{"formula": "Ti3Mo2Rh", "sg": "P4/mmm, no. 123", "xc": "LDA", "density of states within about 0.2 eV of the Fermi level [states/eV per atom]": 0.968}
{"formula": "B2CS", "sg": "I-42d, no. 122", "xc": "PBEsol", "remark": "doubtful", "static permittivity": 9.3}
{"formula": "CrCo3", "sg": "Pm-3m, no. 221", "xc": "OFR2", "energy of formation [eV per atom]": 0.08}
{"formula": "AlB2-type HfB2", "sg": "P6/mmm", "case": "-1.5% uniaxial strain along [11-20]", "xc": "PET-OMAD-S (machine-learned potential)", "energy relative to the unstrained cell [meV/atom]": 3.221, "uniaxial stress, positive in tension [GPa]": -7.192}